{"compound": "unsupported 4-cation-layer slab model of the rutile (P42/mnm) TiO₂ (110) surface", "system": "2×1 cell, with 1 × (O replaced by 2 F) on each face per 38 Å² cell", "method": "r2SCAN on r2SCAN+rVV10 geometries", "remark": "not checked against measurements; these methods wrongly put other TiO2 phases below rutile", "energy relative to the bulk rutile (P42/mnm) phase and free HF and H2O at 0 K [meV per cation]": -9.8}